Calculated properties

compound	symmetry	case	functional	remark	result
ruthenium monoaluminide (RuAl)	Pm3̄m	unsupported 1.12-nm-thick nanosheet with (111) faces, made, 13 atomic layers, both faces Al-terminated, with 6.5 H atoms/nm² adsorbed in an ordered layer on the top face, 300 K, current along [1-21]	r²SCAN	not checked against measurements	ballistic conductance per width (Fermi level shifted by -0.2 eV) 12.5 G₀/nm; ballistic conductance per width (Fermi level shifted by -0.1 eV) 12.1 G₀/nm; ballistic conductance per width (Fermi level shifted by +0.1 eV) 10.4 G₀/nm; ballistic conductance per width (Fermi level shifted by +0.2 eV) 9.30 G₀/nm
AlIr	Pm3̄m	unsupported 4.02-nm-thick nanosheet with (110) faces, made, 19 atomic layers, 300 K, current along [001]	RPBE on rescaled r²SCAN geometries	not checked against measurements	ballistic conductance per width (Fermi level shifted by -0.2 eV) 21.7 G₀/nm; ballistic conductance per width (Fermi level shifted by -0.1 eV) 21.4 G₀/nm; ballistic conductance per width (Fermi level shifted by +0.1 eV) 21.1 G₀/nm; ballistic conductance per width (Fermi level shifted by +0.2 eV) 26.8 G₀/nm
gold (Au)	Fm3̄m	unsupported 4.05-nm-thick nanosheet with (111) faces, made, 17 atomic layers, 300 K, current along [10-1]	r²SCAN	not checked against measurements	ballistic conductance per width 46.5 G₀/nm; ballistic conductance per cross-sectional area 0.890 ×10¹⁵ S/m²; ratio to the bulk's ballistic conductance per area 0.986; ratio to the bulk's conductivity (at the same constant relaxation time) 0.946
copper (Cu)	Fm3̄m	unsupported 1.24-nm-thick nanosheet with (111) faces, made, 6 atomic layers, with 9 F atoms/nm² adsorbed in an ordered layer on the top face, 300 K, current along [1-21]	PBEsol on rescaled r²SCAN geometries	not checked against measurements	ballistic conductance per width (Fermi level shifted by -0.2 eV) 14.6 G₀/nm; ballistic conductance per width (Fermi level shifted by -0.1 eV) 15.2 G₀/nm; ballistic conductance per width (Fermi level shifted by +0.1 eV) 15.5 G₀/nm; ballistic conductance per width (Fermi level shifted by +0.2 eV) 15.9 G₀/nm
nickel disilicide (NiSi₂)	Fm3̄m	unsupported 1.86-nm-thick nanosheet with (111) faces, made, 18 atomic layers, both faces Si-terminated and cut 0.78 Å above the next Ni layer, 300 K, current along [10-1]	r²SCAN	not checked against measurements	ballistic conductance per width (Fermi level shifted by -0.2 eV) 9.79 G₀/nm; ballistic conductance per width (Fermi level shifted by -0.1 eV) 11.3 G₀/nm; ballistic conductance per width (Fermi level shifted by +0.1 eV) 11.7 G₀/nm; ballistic conductance per width (Fermi level shifted by +0.2 eV) 12.8 G₀/nm
scandium trialuminide (Al₃Sc)	Pm3̄m	unsupported 0.61-nm-thick nanosheet with (100) faces, made, 3 atomic layers, both faces Al-terminated, with 6 N atoms/nm² adsorbed in an ordered layer on the top face, 300 K, current along [010]	r²SCAN	not checked against measurements	ballistic conductance per width 2.90 G₀/nm; ballistic conductance per cross-sectional area 0.367 ×10¹⁵ S/m²; ratio to the bulk's ballistic conductance per area 0.632; ratio to the bulk's conductivity (at the same constant relaxation time) 0.380; ratio to the clean film's ballistic conductance (along the same crystal direction) 0.539
NiAl	Pm-3m	free-standing 0.74 nm thick (111) film, 9 atomic layers, both faces Al-terminated, with 7.1 F atoms/nm² adsorbed in an ordered layer on the top face, 300 K, current along [10-1]	PBEsol on rescaled r²SCAN geometries	not checked against measurements	ballistic conductance per width 8.85 G₀/nm; ballistic conductance per cross-sectional area 0.922 ×10¹⁵ S/m²; ratio to the bulk's ballistic conductance per area 0.894; ratio to the bulk's conductivity (at the same constant relaxation time) 0.814; ratio to the clean film's ballistic conductance (along the same crystal direction) 0.913
cobalt disilicide (CoSi₂)	Fm3̄m	unsupported 3.99-nm-thick nanosheet with (111) faces, made, 39 atomic layers, both faces Si-terminated and cut 0.77 Å above the next Co layer, 300 K, current along [10-1]	PBEsol on rescaled r²SCAN geometries	not checked against measurements	ballistic conductance per width 38.4 G₀/nm; ballistic conductance per cross-sectional area 0.746 ×10¹⁵ S/m²; ratio to the bulk's ballistic conductance per area 0.928; ratio to the bulk's conductivity (at the same constant relaxation time) 0.755